DFT results

When the reaction O-H* + SiH(NMe2)3 → O-SiH(NMe2)2* + HNMe2 (SiH(NMe2)3 = tris(dimethylamino)silane) at a full inhibitor layer of (dimethylamino)trimethylsilane (bound by SiMe3(NMe2) + H* → SiC3H9* + C2H7N; 0.7 per nm²) on methylated amorphous SiO2 as a model for SiOCH, with 2.8 Si–CH3 nm⁻² and 1.4 OH nm⁻² (A = 1.45 nm², P = 10 Pa) is calculated with transition-state theory on optB88-vdW//r²SCAN+rVV10 (remark: not checked against measurements; one patch of a glass that a learned potential made; the slab may have a lower form; with estimated vibrations), the log k (base 10, k in s⁻¹) for the surface reaction from the adsorbed state at 250 °C is -9.2.
When bis(hexafluoroacetylacetonato)copper adsorbed on clean (0001) facet of Ru (lateral cell area: 1.57 nm²) is calculated with r²SCAN+rVV10 (remark: crowded by its periodic images; the adsorbed molecule has a nearly broken bond), the closest approach of the molecule's C to any surface Ru atom is 2.13 Å, the closest approach of the molecule's Cu to any surface Ru atom is 2.64 Å, the closest approach of the molecule's O to any surface Ru atom is 2.18 Å, the largest relative Cu–O bond length change (elongation) in the adsorbed molecule is 25 % and the Bader charge of the adsorbate is -2.37 e.
We ran r²SCAN+rVV10 on the reaction O-H* + MoO2Cl2 → O-MoO2Cl* + HCl at a full inhibitor layer of aniline (bound by aniline + NH2* → C6H6N* + NH3; 3.8 per nm²) on aminated monoclinic HfO2(001), with 3.8 bridging NH2 and 3.8 bridging OH per nm² (1.06 nm² cell) (remark: not checked against measurements; other bonds change too; the slab has a lower form) and found that its reaction energy from the separated reactants to the separated products is 0.26 eV.
We ran rev-vdW-DF2//r²SCAN+rVV10 on the reaction [C8H17O3P]H* + Ru(EtCp)2 → [C8H17O3P]Ru(EtCp)* + EtCpH (Ru(EtCp)2 = bis(ethylcyclopentadienyl)ruthenium) at a full inhibitor layer of octylphosphonic acid (bound by OctPO3H2 + NH2* → PC8H18O3* + NH3; 4.3 per nm²) on NH2/NH-terminated amorphous Si3N4 (4.3 NH2/nm², 4.3 NH/nm²) (lateral cell area: 1.16 nm²) (remark: not checked against measurements; from a constrained structure, not a true saddle; its edge-sharing tetrahedra may be unusually reactive; one patch of a glass that a learned potential made; the slab has a lower form) and found that its apparent barrier (transition state vs. separated reactants) is 7.48 eV and its energy barrier with respect to the adsorbed state is 8.02 eV.
We ran r²SCAN+rVV10 on MoCl5 adsorbed on a full inhibitor layer of butanethiol (bound by BuSH → C4H9S* + ½ H2; 6.5 per nm²), less one molecule per cell, on bare NiAl(110) (0.92 nm² cell) (remark: not checked against measurements; the adsorbed precursor is ionized, so this holds only at about one per cell; the reference layer relaxed to a lower form) and found that its molecular adsorption energy, E(surface + molecule) − E(surface) − E(molecule) is -1.68 eV.
When the reaction [I]* + Ru(EtCp)2 → EtCp* + [I]Ru(EtCp)* (Ru(EtCp)2 = bis(ethylcyclopentadienyl)ruthenium) at a full inhibitor layer of iodoethane (bound by EtI → C2H5* + I*; 1.7 per nm²), less one molecule per cell, on clean (100)-oriented TiN surface (lateral cell area: 1.78 nm²) is calculated with rev-vdW-DF2//r²SCAN+rVV10 (remark: not checked against measurements), the apparent barrier (transition state vs. separated reactants) is 0.66 eV, the energy barrier with respect to the adsorbed state is 2.00 eV, the ΔEr for forming the adsorbed products from the non-interacting reactants is -0.05 eV and the reaction energy from the separated reactants to the separated products is 1.91 eV.
When the reaction Hf(NMe2)4 → C8H23HfN4* + H* (by C-H scission; Hf(NMe2)4 = tetrakis(dimethylamido)hafnium) at a full inhibitor layer of 1-hexene (bound by BuCHCH2 → C6H11* + ½ H2; 3.4 per nm²), less one molecule per cell, on clean (110) facet of W (A = 1.48 nm², P = 10 Pa) is calculated with transition-state theory on rev-vdW-DF2//r²SCAN+rVV10 (remark: not checked against measurements; assumes that the H is carried off; with estimated vibrations), the log₁₀ of the net reaction rate per surface site (s⁻¹) at 150 °C, side reactions ignored is -7.5, the log₁₀ of the net reaction rate per surface site (s⁻¹) at 250 °C, side reactions ignored is -7.4 and the log₁₀ of the net reaction rate per surface site (s⁻¹) at 350 °C, side reactions ignored is -7.3.
We ran transition-state theory on r²SCAN+rVV10 on the reaction MoO2Cl2 → MoO2Cl* + Cl* at a full inhibitor layer of acetic acid (bound by AcOH → C2H3O2* + ½ H2; 6.7 per nm²), less one molecule per cell, on clean (111) facet of Cu (A = 1.48 nm², P = 10 Pa) (remark: not checked against measurements; from a constrained structure, not a true saddle; the inhibitors move aside, over an unknown barrier; the top is only an upper limit; the top may be a constrained point on the way into the layer; with estimated vibrations) and found that its log10 of the backward rate constant (s⁻¹) at 400 °C is 6.9.
We ran r²SCAN+rVV10 on Si3H8 adsorbed on Si(100)-(2×1):Cl with one Cl per dimer atom (lateral cell area: 1.18 nm²) and found that its change in surface dipole moment per simulation cell upon adsorption (positive when its positive end faces outward) is -0.04 e Å, its zero-point energy correction to the adsorption energy is 0.02 eV and its adsorption entropy ΔS_ads at 250 °C and 1 bar, harmonic approximation is -151 J/(mol K).
When the reaction [C4H9S]* + MoCl5 → Cl* + [C4H9S]MoCl4 at a full inhibitor layer of butanethiol (bound by BuSH + OH* → C4H9S* + H2O; 5.8 per nm²) on hydroxyl-covered hexagonal La2O3(0001) (OH coverage 10.0 nm⁻²) (lateral cell area: 1.20 nm²) is calculated with r²SCAN+rVV10 (remark: an unconfirmed saddle; the slab has a lower form; the surface has many forms, and lower ones may exist), the reacting Mo-S distance at the transition state is 3.28 Å, the reacting Cl-La distance at the transition state is 3.96 Å, the reacting Mo-Cl distance at the transition state is 2.48 Å and the reacting S-La distance at the transition state is 3.09 Å.
When the reaction MoCl5 → MoCl4* + Cl* at a full inhibitor layer of hexanethiol (bound by HexSH → C6H13S* + ½ H2; 5.9 per nm²) on clean (110) facet of Mo (lateral cell area: 1.54 nm²) is calculated with optB88-vdW//r²SCAN+rVV10 (remark: not checked against measurements; the inhibitors move aside, over an unknown barrier; the top may be a constrained point on the way into the layer), the apparent barrier (transition state vs. separated reactants) is 1.40 eV.
We ran transition-state theory on HSE06-D3(BJ)//r²SCAN+rVV10 on the reaction Ru(dmbd)(CO)2* + H2 → RuH(CO)2(dmbd·H)* on hydroxylated monoclinic ZrO2(-111), with 4.5 bridging OH per nm², carrying the product of Ru(dmbd)(CO)3 → Ru(dmbd)(CO)2* + CO (A = 1.33 nm², P = 10 Pa) (remark: not checked against measurements; an unconfirmed saddle; with estimated vibrations) and found that its log k (base 10, k in s⁻¹) for the surface reaction from the adsorbed state at 250 °C is 0.0.
We ran transition-state theory on rev-vdW-DF2//r²SCAN+rVV10 on H2 adsorbed on amorphous WO3 with 4.1 OH per nm² (a model of tungsten's native oxide), carrying the product of MoF6 → MoF5* + F* (A = 1.46 nm², P = 10 Pa) (remark: not checked against measurements; one patch of a glass that a learned potential made; the precursor's own reaction is doubtful) and found that its log10(equilibrium coverage) of the molecularly adsorbed species at 250 °C, as a fraction of sites and with reactions neglected is -8.0.
When the reaction Ru(EtCp)2 → C14H17Ru* + H* (by C-H scission; Ru(EtCp)2 = bis(ethylcyclopentadienyl)ruthenium) at a full inhibitor layer of aniline (bound by aniline + OH* → C6H6N* + H2O; 2.7 per nm²), less one molecule per cell, on Mo native oxide, modeled as a-MoO3 with 4.1 OH/nm² (A = 1.46 nm², P = 10 Pa) is calculated with transition-state theory on r²SCAN+rVV10 (remark: not checked against measurements; from a constrained structure, not a true saddle; one patch of a glass that a learned potential made; with estimated vibrations), the lg(A/s⁻¹) for the forward reaction of the adsorbed reactant, T = 250 °C is 13.6 and the log k (base 10, k in s⁻¹) for the surface reaction from the adsorbed state at 250 °C is 2.0.
We ran transition-state theory on optB88-vdW//r²SCAN+rVV10 on the reaction O-H* + Ru(EtCp)2 → O-Ru(EtCp)* + EtCpH (Ru(EtCp)2 = bis(ethylcyclopentadienyl)ruthenium) at a full inhibitor layer of bis(dimethylamino)dimethylsilane (bound by SiMe2(NMe2)2 + H* → SiC4H12N* + C2H7N; 1.9 per nm²), less one molecule per cell, on OH-terminated disordered RuO2 layer on Ru(0001) at 3.8 OH/nm², modelling native ruthenium oxide (A = 1.57 nm², P = 10 Pa) (remark: not checked against measurements; its electronic state is in doubt; one patch of a glass that a learned potential made; with estimated vibrations) and found that its activation energy for reaction out of the adsorbed state from the Arrhenius equation at 250 °C is 1.45 eV, its log k (base 10, k in s⁻¹) for the surface reaction from the adsorbed state at 250 °C is -1.3, its log10 of the backward rate constant (s⁻¹) at 250 °C is 9.7 and its log10 γ (γ = reaction probability per collision) at 250 °C is -9.2.
When the reaction O-H* + Mo(PhEt)2 → O-Mo(PhEt)(PhEt·H)* (Mo(PhEt)2 = bis(ethylbenzene)molybdenum) on wurtzite-type CoO(0001) surface with a bridging OH coverage of 5.7 nm⁻² (model of the native oxide of Co) (A = 1.40 nm², P = 10 Pa) is calculated with transition-state theory on optB88-vdW//r²SCAN+rVV10 (remark: r2SCAN+rVV10 missed its lab check on sticking probabilities; a lower path may exist; the product can fall back, so it assumes a further step that takes 1 s; this method nearly closes the oxide's gap; with estimated vibrations), the log₁₀ of the net reaction rate per surface site (s⁻¹) at 150 °C, side reactions ignored is -10.9, the log₁₀ of the net reaction rate per surface site (s⁻¹) at 250 °C, side reactions ignored is -11.5, the log₁₀ of the net reaction rate per surface site (s⁻¹) at 350 °C, side reactions ignored is -12.0 and the log₁₀ of the net reaction rate per surface site (s⁻¹) at 450 °C, side reactions ignored is -12.3.